Q: What does DFT-PBEsol give for Rb2TeCl4Br2 [No. 139] (uniaxial ε_[110] = +1.6%, ε_⊥ = 0)?
A: The calculated minimum direct energy gap is 2.470 eV.

Q: What does PBEsol+D3(BJ) give for cubic rubidium trifluorocadmate?
A: The lowest photon energy hν with α ≥ 10 μm⁻¹ is 5.371 eV, the 589 nm reflectivity is 5.226 %, the refractive index at 589 nm is 1.593, the imaginary refractive index (589 nm) is 0.000, the refractive index at 193 nm is 1.808 and the imaginary refractive index (193 nm) is 0.463.

Q: What does MACE-MPA-0 (machine-learned potential) give for WCu7 [No. 139]?
A: The elastic constant C44 is 93.42 GPa, the polycrystalline Poisson's ratio ν (Hill average) is 0.397, the longitudinal wave velocity of the polycrystalline aggregate is 4.472 km/s, the transverse wave speed c_T in a polycrystalline solid is 1.851 km/s and the Θ_D (elastic) is 268.7 K.

Q: What does HSE12 give for Y2HgAl [No. 123]?
A: The calculated energy band gap is 0.0 eV.

Task: estimate the DFT-PBEsol result for Mn3PtPdNi7 [No. 47].
Answer: volume per atom 12 Å³/atom

Task: estimate the TPSS result for NbRh [Pmma].
Answer: D(E) averaged from about 0.2 eV below to about 0.2 eV above E_F 1.017 states/eV per atom and mean magnitude of the group velocity on the Fermi surface 4.108 10⁵ m/s

Q: What does rigid-ion Morse (force field) give for Ba2TiSnO6 [No. 225]?
A: The volume per atom is 13 Å³/atom.

Q: What does DFT-PBEsol give for GeTiO3 [Amm2]?
A: The ΔH_f is -2.3 eV per atom.

Task: estimate the DFT-PBEsol result for GaBN2 [No. 156].
Answer: ε_s 10

Q: What does hybrid DFT (HSE06) give for Zn2Ta3O8 [No. 12]?
A: The calculated energy band gap is 0.0 eV.

Task: estimate the SevenNet-0 (machine-learned potential) result for ScHOSe [No. 11].
Answer: ΔH_f -1.9 eV per atom

Task: estimate the GFN1-xTB (tight binding) result for Nb8Fe [No. 69].
Answer: volume per atom 18 Å³/atom